Computed values

compound; symmetry; method; result
CsBeScTe3; Cmcm; r2SCAN+rVV10; "m*h,a 0.15 m0; m*h,∥c 0.90 m0; hole effective mass along [010] 3.8 m0"
Ca-Zn-In compound Ca₂ZnIn; Fm-3m, No. 225; DFT-r2SCAN; "modulus of rigidity (G) 21.9 GPa; tensile modulus 55.0 GPa; Poisson's ratio 0.26; density 4.07 g cm⁻³; B 37.7 GPa; elastic anisotropy index Aᵁ 2.9"